Calculated properties

## Li2VO2 in P-3m1
HSE06 results
calculated smallest direct gap: 3.90 eV
crystal density: 3.71 g/cm^3

## potassium hexafluorobismuthate in I4/m
PBE0 results
calculated smallest direct gap: 6.65 eV
crystal density: 2.98 g/cm^3
energy relative to competing phases: -79 meV atom⁻¹

## NaAsTe2 in C2/c
HSE06 results
calculated smallest direct gap: 1.31 eV

## K3CoS3 in C2/m
r²SCAN results
calculated smallest direct gap: 0.84 eV

## ilmenite-type lithium niobate in R-3
HSE06 results
calculated smallest direct gap: 5.62 eV
crystal density: 4.40 g/cm^3
energy relative to competing phases: 24 meV atom⁻¹
lab value: LiNbO3 (R3c): smallest direct gap 4.0 eV (single crystal, 298 K, direct transition), density 4.64 g/cm³ (298 K)

## niobium oxide dichloride in C2/c
HSE06 results
calculated smallest direct gap: 1.92 eV

## RbSb in P212121
r²SCAN+rVV10 results
calculated smallest direct gap: 0.84 eV
lab value: band gap 0.88 eV

## SrLaScO4 in Cmc21
PBE results
calculated smallest direct gap: 3.71 eV

## NaCuFe2S4 in Cm
r²SCAN results
calculated smallest direct gap: 1.19 eV

## Tl4SnSe3S in P-1
HSE06 results
calculated smallest direct gap: 1.79 eV

## KCuMnS2 in Cccm
PBE results
calculated smallest direct gap: 1.50 eV

## CaMgSn2P4 in I-4
r²SCANh results
calculated smallest direct gap: 2.10 eV
crystal density: 3.30 g/cm^3
energy relative to competing phases: 104 meV atom⁻¹